First-principles data

When single Re adatom on a free-standing h-BN monolayer containing a divacancy is calculated with r2SCAN+rVV10 (remark: this method missed its lab check), the energy relative to bulk Re (at its deepest site) is -0.77 eV, the energy relative to bulk Re (at the transition state for passing through) is 0.13 eV, the energy relative to an adatom on the pristine sheet (at its deepest site) is -8.50 eV and the energy relative to an adatom on the pristine sheet (at the transition state for passing through) is -7.61 eV.